Crystal, Symmetry, System, Functional, Remark, Computed band gap [eV], experiment
GdCuO2, P63/mmc, -, r²SCANh, -, 3.64, -
ordered Ga2Sb1.5As3.5, "R3, No. 146", -, DFT-LDA, -, 0.00, -
Mo3AlC2, P63/mmc, on the lattice of Mo3GaC2, DFT (PBEsol), -, 0.00, -
CrPd3, I4/mmm, at 5 GPa, PBEsol+DMFT, -, 0.00, -
Ta7Hf2C6, "P1, No. 1", -, DFT (PBEsol), -, 0.00, -
ScIr2Cd, Fm-3m, on the lattice of ScIr2In, optB88-vdW, -, 0.00, -
SnY3N, "Pm-3m, No. 221", -, HSE06 hybrid DFT, -, 0.00, -
chalcopyrite silver aluminium telluride, -, "+3% biaxial strain in the (100) plane, other dimensions held", r²SCAN-L, -, 1.31, unstrained AgAlTe2 (I-42d): band gap = 2.27 eV
MnHg4Se4Te, "I-4, No. 82", -, BEEF-vdW, -, 0.00, -
MoCu8, I4/mmm, -, HSE06 hybrid DFT, -, 0.00, -
L12 Pd3Ti, -, -2% biaxial strain in the (111) plane, optPBE-vdW, -, 0.00, -
Mo2Al3, I4/mmm, at 6 GPa, DFT (PBEsol), -, 0.00, -
Hf2SnGeO8, Cmmm, -, GW (G0W0@r²SCAN), -, 4.02, -
SrTe3, "P-42_1m, No. 113", at 1 GPa, DFT-LDA, "doubtful: the k-points may have missed a band edge, or a crossing of bands", 0.52, -
Ga2In2BAs5, "R3m, No. 160", -, r2SCAN meta-GGA, -, 0.00, -
Al2Ga4N5P, "Cm, No. 8", at 2 GPa, HSE06 hybrid DFT, -, 1.07, -